DFT results

## Ti7Fe9Si2 in R-3m
DFT (PBE) results
volume that the moments add: 2.47 %
magnetic deformation: 1.24 %

## CsCl-type AgMg
DFT (PBE) results
formation energy: -0.25 eV/atom
expt.: formation enthalpy -9.2 kcal/mol (298 K)